DFT results

Calculations on NiInCr₄S₈ (F4̄3m) with r2SCAN meta-GGA (remark: without scattering by spins) yield a lattice thermal conductivity along a at 300 K by the Boltzmann equation in r2SCAN of 10.96 W/(m K), a lattice thermal conductivity along b at 300 K by the Boltzmann equation in r2SCAN of 10.96 W/(m K), a lattice thermal conductivity along c at 300 K by the Boltzmann equation in r2SCAN of 10.96 W/(m K), a mean lattice thermal conductivity with one isotope of each element at 300 K by the Boltzmann equation in r2SCAN of 11.08 W/(m K) and a lattice thermal conductivity in its best direction at 300 K by the Boltzmann equation in r2SCAN of 10.96 W/(m K).
With r2SCAN meta-GGA, we obtain for GaAlB2As4 (I-4) a formation energy of -0.20 eV per atom.
With r2SCAN meta-GGA, we obtain for PbLaBi₃Nb₂O₁₁Te (P2₁) a calculated band gap of 0.49 eV.
With r2SCAN+rVV10, we obtain for the Ba₁₂CoHf₁₀NbO₃₆ (101̄7) surface (R3m) (spin polarisation off) a surface energy of 1.45 J/m².
Calculations on the NbW₃ (011) surface (Immm) with r2SCAN meta-GGA yield a surface energy of 3.66 J/m².
With r2SCAN meta-GGA, we obtain for Zn₂BeO₃ (Imm2) a formation energy of -2.02 eV per atom.
Calculations on Bi₂OSe₂ (P4/nmm) with optB86b-vdW yield a density of 8.12 g/cm³ and an energy above competing phases of 36 meV/atom.
With G0W0 from r2SCAN, we obtain for Mg2InSbTe2 (P3m1) (start: r²SCAN, carriers: holes) a hole mass by G0W0, in the lightest direction of 0.15 mₑ, an assured density-of-states mass of the holes by G0W0 of 0.52 mₑ, a complexity factor of the holes by G0W0 of 3.5 and an assured complexity factor of the holes by G0W0 of 3.5.
Calculations on Ba₂Sn (Fm3̄m) with r2SCAN+rVV10 yield a shear modulus of 11 GPa and a Young's modulus of 27 GPa.
Calculations on CuScO₃ (Pnma) with r2SCAN+U yield a calculated height of the onset of absorption above the band gap of 0.05 eV, a birefringence at 589 nm of 0.338 and a refractive index at 589 nm of 2.48.
Calculations on Li₄CuZnGe₂ (P4̄m2) with r2SCAN+rVV10 yield a shear modulus of 49 GPa and a Young's modulus of 117 GPa.
With r2SCAN+U, we obtain for FePt₂SbO₈ (Imm2) a magnetic moment of 0.00 μB per atom.